Computed values

Formula	Symmetry	Theory	Result
La3Ir2In3	C2/m	DFT (r2SCAN)	imaginary part of the interband dielectric function at 0.5 eV 55; imaginary part of the interband dielectric function at 0.75 eV 37; imaginary part of the interband dielectric function at 1 eV 32; imaginary part of the interband dielectric function at 1.25 eV 27; imaginary part of the interband dielectric function at 1.5 eV 25; imaginary part of the interband dielectric function at 2 eV 19
RbGdSe2	No. 166	r2SCAN+rVV10	total magnetic moment per atom 0.0 Bohr magnetons per atom
KCmGeSe4	No. 4	r2SCAN+rVV10	absolute local spin moment on curium including SOC 6.62 μ_B
W2Rh9Zn	No. 123	DFT (r2SCAN)	EFG Vzz (W) 0.81 ×10²¹ V/m²; W quadrupolar asymmetry parameter ηQ 0.00; EFG Vzz (Zn) 1.64 ×10²¹ V/m²; Zn quadrupolar asymmetry parameter ηQ 0.00; magnitude of e²qQ/h at the Zn site 4.84 MHz; highest Zn NQR frequency 1.45 MHz
HgGe2Br4	No. 8	r2SCAN+rVV10	formation energy per atom -0.4 eV/atom
Cs3V2Br9	No. 194	r2SCAN+U+rVV10 shifted to the HSE06 gap	n∞ 1.89; high-frequency dielectric constant ε∞ 3.59; real part of the complex refractive index at 589 nm 1.97; birefringence in the long-wavelength limit 0.008; birefringence Δn at 589 nm 0.013; absorption threshold for vertical transitions at α = 1 μm⁻¹ 2.53 eV
CrNi9Al2	P4/mmm	DFT (r2SCAN)	reflectivity at 450 nm 63 %; reflectivity at 550 nm 67 %; reflectivity at 633 nm 69 %; reflectivity at 650 nm 70 %
La4AsSe2S	P2/m	r2SCAN+rVV10	elastic constant C44 63.9 GPa; elastic constant C55 63.0 GPa; elastic constant C66 44.2 GPa; elastic constant C15 -26.7 GPa; elastic constant C25 27.2 GPa; elastic constant C35 0.6 GPa
Ba3CdSb2O9	No. 164	DFT (r2SCAN)	density-of-states mass of conduction electrons 0.22 m₀; 300 K effective density of conduction-band states NC 2.5e+18 per cm³; ΔE to next CB 4.31 eV; hole effective mass 2.3 m₀; mdh* 6.3 m₀; valence band effective density of states Nv at room temperature 4e+20 per cm³
CsPuSnI6	P312	r2SCAN+U	total magnetic moment per atom 0.6 Bohr magnetons per atom
TaAl	Cmmm	DFT (r2SCAN)	shortest Al–Al distance 2.81 angstrom; shortest Ta–Ta distance 2.81 angstrom
W2CoRh	No. 123	DFT (r2SCAN)	mean net atomic charge of W from Bader analysis 0.52 e; mean net atomic charge of Co from Bader analysis -0.36 e; mean net atomic charge of Rh from Bader analysis -0.68 e
HfZrPd2Cu2In2	No. 115	DFT (r2SCAN)	volume-normalised absorption cross-section of a small spherical particle in water over 400–700 nm 16 μm²/μm³; volume-normalised absorption cross-section of a small spherical particle in water over 700–1350 nm 5.4 μm²/μm³
Mg2Bi	No. 139	DFT (r2SCAN)	real part of the dielectric constant at a wavelength of 633 nm 5.7; optical dielectric constant (imaginary part, 633 nm) 28
YCoIrSi2	No. 119	DFT (r2SCAN)	n(Si 3p) per atom summed over filled states 2.9; mean energy of the filled silicon 3p states measured from the Fermi level -4.22 eV
Sc4MgPdZn2	No. 166	DFT (r2SCAN)	volume-normalised absorption cross-section of a small spherical particle in water over 400–700 nm 22 μm²/μm³; volume-normalised absorption cross-section of a small spherical particle in water over 700–1350 nm 7.6 μm²/μm³
Ni5GaP	No. 123	DFT (r2SCAN)	g(EF) 0.14 per eV per atom
Ti3Fe4As4	No. 6	DFT (r2SCAN)	mean net atomic charge of Ti from Bader analysis 1.37 e; mean net atomic charge of Fe from Bader analysis 0.17 e; mean net atomic charge of As from Bader analysis -1.20 e
Mn3Ni2RhAs3	No. 38	DFT (r2SCAN)	formation energy per atom -0.4 eV/atom
Ba2FeCl6	No. 14	r2SCAN+U+rVV10	hole eff. mass (b direction) 14 m₀; a-axis hole mass mh,a 25 m₀
Ca5SiO4(AsO4)2	No. 19	DFT (r2SCAN)	formation energy per atom -2.8 eV/atom
Y2Rh3Ga5	No. 72	DFT (r2SCAN)	imaginary part of the interband dielectric function at 0.5 eV 60; imaginary part of the interband dielectric function at 0.75 eV 39; imaginary part of the interband dielectric function at 1 eV 31; imaginary part of the interband dielectric function at 1.25 eV 26; imaginary part of the interband dielectric function at 1.5 eV 21; imaginary part of the interband dielectric function at 2 eV 17
Pd3Ga2Al8	Cmmm	DFT (r2SCAN)	n(Pd 4d) per atom summed over filled states 9.3; mean energy of the filled palladium 4d states measured from the Fermi level -4.71 eV; n(Ga 4s) per atom summed over filled states 1.0; mean energy of the filled gallium 4s states measured from the Fermi level -7.66 eV; n(Ga 4p) per atom summed over filled states 2.6; mean energy of the filled gallium 4p states measured from the Fermi level -4.27 eV
SrCaP2	No. 189	r2SCAN+rVV10 shifted to the HSE06 gap	calculated absorption edge offset above Eg 0.78 eV; absorption threshold for vertical transitions at α = 10 μm⁻¹ 2.40 eV; coefficient of direct absorption for 589 nm light 2.4 per μm; ideal solar cell efficiency η (thickness L = 0.5 μm, direct absorption) 12.3 %